Simulation summary

DLPNO-CCSD(T)/CBS//B3LYP-D4 plus ωB97M-V/SMD solvation gives the aqueous oxidation of the Si-H bond of SiH2(SiH3)-H (a cluster model of silicon) by H2SO5 (3 further explicit waters, etchant at 1 mol/L, its parts already together, one-step oxidation) (remark: this method missed its lab check; B3LYP-D4 and ωB97M-V disagree, so the saddle may be misplaced) a Gibbs free energy barrier at 25 °C (largest rise from the reactants or any preceding minimum) of 114.5 kJ mol⁻¹ and a lg(k/s⁻¹) per bond from Eyring theory at 25 °C and c(preassociated etchant) = 1 mol/L of -7.3.
ωB97M-V/SMD//B3LYP-D4 gives attack by H3PO4(aq) on the SiON model cluster Si(OSiH3)2(NH2)-OSiH3 with rupture of the Si–O bond (3 extra explicit H2O, [etchant] = 1 M, second alternative to the lowest path found, associative) (remark: this method missed its lab check) a Gibbs free energy barrier at 25 °C (largest rise from the reactants or any preceding minimum) of 58.0 kJ mol⁻¹.
PBE0-D3(BJ)/SMD//B3LYP-D4 gives the aqueous cleavage of the Si-O bond of Si(OH)3-OSO2OH (a cluster model of SiO2 in sulfuric acid) by OH⁻ with N(CH3)4⁺ (3 further explicit waters, etchant at 1 mol/L, its parts already together, an alternative to the lowest path found, associative path) (remark: this method missed its lab check) a Gibbs free energy barrier at 25 °C (largest rise from the reactants or any preceding minimum) of 46.0 kJ mol⁻¹.
r2SCAN-D4/SMD//B3LYP-D4 gives the rupture of the Ga–O linkage of Ga(OH)2(H2O)–OSi(OH)3 (a molecular model of gallium silicate) on reaction with HF in water (explicit solvation by 3 further H2O, 1 mol dm⁻³ etchant, mechanism in which the metal first coordinates the new ligand) (remark: this method missed its lab check; the metal has fewer neighbors than in many solids, so may react far more easily than its film; the metal may hold too few waters; ωB97M-V's barriers on metals are below measured ones; forms with a further bridge, which can be much lower, were left out) a Gibbs free energy barrier at 25 °C (largest rise from the reactants or any preceding minimum) of 30.8 kJ mol⁻¹ and a base-10 logarithm of the per-bond Eyring rate in s⁻¹ at 25 °C and an etchant concentration of 1 mol L⁻¹ of 7.4.
ωB97M-V/C-PCM//B3LYP-D4 predicts that the cleavage of the In–N bond by HBr in water for the In(OH)2(H2O)-NH2 cluster model of InN (3 more waters included explicitly, 1 mol dm⁻³ etchant with its components already associated, metal first takes up the new ligand) (remark: this method missed its lab check; the metal has fewer neighbors than in many solids, so may react far more easily than its film; the metal may hold too few waters; ωB97M-V's barriers on metals are below measured ones) has a Gibbs free energy barrier at 25 °C (largest rise from the reactants or any preceding minimum) of 50.2 kJ mol⁻¹ and a lg(k/s⁻¹) per bond from Eyring theory at 25 °C and c(preassociated etchant) = 1 mol/L of 4.0.
ωB97M-V/C-PCM//B3LYP-D4 gives the Si–N bond-breaking reaction between OH⁻ and SiF2-NH in the Si3N4 model ring SiF2NH(SiH2NH) under aqueous conditions (microsolvated by 3 extra waters, 1 mol/L etchant, associative route) (remark: this method missed its lab check; ωB97M-V's Si-N barriers are far below those from measured etch rates) a Gibbs free energy barrier at 25 °C (largest rise from the reactants or any preceding minimum) of 37.9 kJ mol⁻¹ and a base-10 logarithm of the per-bond Eyring rate in s⁻¹ at 25 °C and an etchant concentration of 1 mol L⁻¹ of 6.2.
PBE0-D3(BJ)/SMD//B3LYP-D4 predicts that Ge-Ge bond oxidation by aqueous peracetic acid (Ge cluster model Ge(OH)F2-GeH3) (3 further explicit waters, etchant at 1 mol/L, a second alternative to the lowest path found, multistep oxidation) (remark: this method missed its lab check; rough, as a constrained structure stands in for a saddle; ωB97M-V's barriers for Ge and SiGe are far above those from measured etch rates) has a Gibbs free energy barrier at 25 °C (largest rise from the reactants or any preceding minimum) of 92.7 kJ mol⁻¹.
PBE0-D3(BJ)/SMD//B3LYP-D4 gives the cleavage of the Si–N bond by H3PO4 in water for the SiF3-N(CH3)SiH3 cluster model of SiCN (3 additional explicit water molecules, 1 M etchant, associative pathway, not the lowest path found) (remark: this method missed its lab check; rough, as a constrained structure stands in for a saddle; ωB97M-V's Si-N barriers are far below those from measured etch rates) a Gibbs free energy barrier at 25 °C (largest rise from the reactants or any preceding minimum) of 38.9 kJ mol⁻¹.
ωB97M-V/C-PCM//B3LYP-D4 predicts that aqueous-phase B–O bond breaking in the B(OH)F-OSi(OH)3 borosilicate-glass cluster model by two molecules of HF (3 additional explicit water molecules, 1 M preassociated etchant, alternative associative pathway, not the lowest path found) (remark: this method missed its lab check) has a Gibbs free energy barrier at 25 °C (largest rise from the reactants or any preceding minimum) of 56.7 kJ mol⁻¹.
ωB97M-V/C-PCM//B3LYP-D4 predicts that Ge-Si bond oxidation in an aqueous medium with Br2 as the oxidizing agent (SiGe represented by a GeH2(SiH3)-SiH3 cluster) (concerted oxidation with 3 additional explicit waters, etchant concentration 1 mol L⁻¹) (remark: this method missed its lab check; ωB97M-V's barriers for Ge and SiGe are far above those from measured etch rates) has a Gibbs free energy barrier at 25 °C (largest rise from the reactants or any preceding minimum) of 111.9 kJ mol⁻¹ and a base-10 logarithm of the per-bond Eyring rate in s⁻¹ at 25 °C and an etchant concentration of 1 mol L⁻¹ of -6.8.
ωB97M-V/C-PCM//B3LYP-D4 gives aqueous cleavage of the Hf-O bond in Hf(OH)3-OZr(OH)3 (cluster model of doped or mixed HfO2) by HF with H3O⁺ (3 more waters included explicitly, 1 mol dm⁻³ etchant with its components already associated, metal first takes up the new ligand) (remark: this method missed its lab check; the metal has fewer neighbors than in many solids, so may react far more easily than its film; the metal may hold too few waters; ωB97M-V's barriers on metals are below measured ones; forms with a further bridge, which can be much lower, were left out) a Gibbs free energy barrier at 25 °C (largest rise from the reactants or any preceding minimum) of 56.5 kJ mol⁻¹ and a lg(k/s⁻¹) per bond from Eyring theory at 25 °C and c(preassociated etchant) = 1 mol/L of 2.9.
ωB97M-V/SMD//B3LYP-D4 gives aqueous HF2⁻ attack on the Si-H bond in Si(CH3)3-H as a cluster model of hydrogen-rich SiC or SiCO (3 additional explicit water molecules, 1 M etchant, direct pathway without adduct formation) (remark: this method missed its lab check) a Gibbs free energy barrier at 25 °C (largest rise from the reactants or any preceding minimum) of 96.2 kJ mol⁻¹, a base-10 logarithm of the per-bond Eyring rate in s⁻¹ at 25 °C and an etchant concentration of 1 mol L⁻¹ of -4.1 and a common logarithm of the per-bond second-order rate constant k_2 in L mol⁻¹ s⁻¹ (Eyring theory, 25 °C, infinite dilution) of -4.1.